Simulation summary

| Compound | System | Functional | Remark | Result |
|---|---|---|---|---|
| α-cristobalite SiO2(101) with 4.9 single silanols per nm² | band of the Si-O stretch of OH bonded to Si (mixed with the motion of the slab's own bonds; bend of OH bonded to Si; the higher in wavenumber of 2 such; 6 modes per cell) at the reacting site after the step O-SiMe3* + BCl3 → O-BCl2* + SiMe3Cl (earlier: SiMe3(NMe2) binds at O-H and loses NMe2 as HNMe2), 1.6 nm² cell | rev-vdW-DF2 | not checked against measurements; the product may have lower forms | infrared intensity (per cell, field normal to the surface) 150 km/mol |
| tetragonal TiBaO$_3$ | K$_{\mathrm{Ba}}$ defect | DD-RSH-CAM | the perfect host is probably unstable at 0 K; this method missed its lab check | transition level above valence band (+1/-1) 1.16 eV; transition level below conduction band (+1/-1) 3.16 eV |
| reaction of YCl$_3$ with HCOOH to form Y(HCOO)Cl$_2$ and HCl in the gas phase | - | transition-state theory with Eckart tunneling on PBE0-D3(BJ)//ωB97X-D3(BJ) | the same calculation in ωB97M-V missed its lab check on rates; in ωB97M-V at 300 °C it's limited by collisions, so only an upper bound; overstated, as the saddle lies below the reactants | log10 of the rate constant in cm³ molecule⁻¹ s⁻¹ (100 °C, high-pressure limit) -9.4; log10 of the rate constant in cm³ molecule⁻¹ s⁻¹ (200 °C, high-pressure limit) -9.4; log10 of the rate constant in cm³ molecule⁻¹ s⁻¹ (300 °C, high-pressure limit) -9.4; log10 of the rate constant in cm³ molecule⁻¹ s⁻¹ (400 °C, high-pressure limit) -9.4 |
| β-Si3N4(0001) with 6.0 NH2 and 6.0 NH per nm² | band of the antisymmetric N-H stretch of weakly hydrogen-bonded NH2 bonded to Hf and Si (one mode per cell) at the reacting site before the step N-H* + N-HfCl3* → (N)2HfCl2* + HCl (earlier: HfCl4 binds at N-H and loses Cl as HCl), 1.5 nm² cell | r²SCAN+rVV10 | such values missed their lab check in r2SCAN+rVV10; rough for a hydrogen-bonded group | anharmonic wavenumber (Morse estimate) 3397 cm-1 |
| amorphous oxide with a metal composition of In:Ga:Zn = 2:1:3 | Zn atom (bonded to 4 O at 1.99 to 2.05 Å), defect-free quenched configuration #5 | HSE06 on r²SCAN geometries | such values missed their lab check; a learned potential made the glass | quadrupole coupling C_Q of ⁶⁷Zn 17.4 MHz |
| hydroxylated wurtzite-phase ZnO(10$\bar{1}$0) carrying 3.0 terminal and 3.0 bridging OH with 3.0 co-adsorbed H$_2$O per nm² | C atom (in C5H5Mg; bonded to H, 2 C and Mg; one of 5 alike) of the adsorbed product of the step O-H* + MgCp2 → O-Mg(C5H5)* + CpH, θ = 0.75 nm⁻² | r²SCAN+rVV10 | the product may have lower forms | bond length C-H 1.08 Å; bond length C-C 1.42 Å; bond length C-Mg 2.36 Å; height above the adsorbate-free surface's top heavy atom 1.8 Å |
| near-interface O vacancy complexed with 2 H atoms at a-Al$_2$O$_3$/monolayer WSe$_2$ | d$_{int}$ = 1.7 Å (in a-Al$_2$O$_3$, from interface #1) | HISS | one site in one model; includes a wider rearrangement of the stack; the same calculation in HSE06 missed its lab check | transition level above valence band of monolayer WSe2 (+2/0) 0.93 eV |
| a-InGaZnO$_4$ (6.9 OH/nm²) | band of the Al-O stretch of O bonded to Al, Ga and In (mixed with the In-O stretch of O bonded to Al, Ga and In; one mode per cell) at the reacting site before the step O-AlMe(OiPr)* + H2O → O-Al(OH)(OiPr)* + CH4 (earlier: AlMe2(OiPr) monomer binds at O-H and loses Me as CH4), slab model with a cell area of 1.2 nm² | r²SCAN+rVV10 | such values missed their lab check in r2SCAN+rVV10; one small patch, and a learned potential made the glass | harmonic wavenumber 750 cm-1; harmonic wavenumber with D in place of H 748 cm-1 |